Simulation summary

## MnP-type PdSi (Pnma), (001) surface, 9.1 Å film
DFT-LDA results
γ_surf: 1.91 J/m²

## tetragonal NbTiN₂ (No. 141), (001)-oriented surface, 4.3-Å-thick slab
DFT (r2SCAN) results
γ_surf: 1.41 J/m²

## rutile MgF2 (P42/mnm), (001) surface, 10.8 Å film
DFT (PBE) results
γ_surf: 0.96 J/m²

## orthorhombic ordered W₀.₇₅Mo₀.₂₅Si₂ (No. 65), (010)-oriented surface, 7.9-Å-thick slab
vdW-DF-cx results
remark: doubtful: it includes the strain energy of another functional's geometry
γ_surf: 2.82 J/m²

## tetragonal GaAgS₂, (110)-oriented surface, 12.0-Å-thick slab
rev-vdW-DF2 results
remark: doubtful: it includes the strain energy of another functional's geometry
γ_surf: 0.52 J/m²

## B33 NiZr (No. 63), (001)-oriented surface, 8.1-Å-thick slab
MACE-MPA-0 (machine-learned potential) results
γ_surf: 1.75 J/m²

## trigonal Ga₃LiNa₂S₃Se₃ (No. 157), (101̄0)-oriented surface, 16.7-Å-thick slab
PET-OMAD-S (machine-learned potential) results
remark: doubtful: the cells may differ in a second way, such as a distortion that only some of them made, so their differences needn't come from the stated change
γ_surf: 0.06 J/m²

## orthorhombic Nb₂CrCN₂ (No. 71), (001)-oriented surface, 13.8-Å-thick slab
SevenNet-l3i5 (machine-learned potential) results
γ_surf: 1.88 J/m²

## L12 FePd₃ (No. 221), (111)-oriented surface, 4.4-Å-thick slab
DFT (PBE) results
remark: doubtful: it includes the strain energy of another functional's geometry
γ_surf: 1.53 J/m²

## orthorhombic Ag₂Mg (No. 71), (001)-oriented surface, 13.3-Å-thick slab
EAM (force field) results
γ_surf: 1.12 J/m²

## ilmenite SnMgO₃, (0001)-oriented surface, 18.8-Å-thick slab
revTPSS results
remark: doubtful: it includes the strain energy of another functional's geometry
γ_surf: 0.97 J/m²

## rhombohedral ordered AlAs₀.₅Sb₀.₅ (No. 160), (112̄0)-oriented surface, 4.2-Å-thick slab
PET-OMat-S (machine-learned potential) results
γ_surf: 0.47 J/m²

## rhombohedral AlInMgO₄ (No. 160), (112̄0)-oriented surface, 5.0-Å-thick slab
DFT (PBE) results
γ_surf: 1.18 J/m²

## Ti3MoN2 (Imm2), (010) surface, 8.3 Å film
DFT (r2SCAN) results
γ_surf: 2.00 J/m²

## orthorhombic ordered Ge₀.₅SiSn₀.₅C (No. 44), (100)-oriented surface, 6.2-Å-thick slab
DFT (PBEsol) results
γ_surf: 1.68 J/m²

## trigonal CSi₃ (No. 156), (112̄0)-oriented surface, 5.0-Å-thick slab
MACE-MPA-0 (machine-learned potential) results
γ_surf: 1.02 J/m²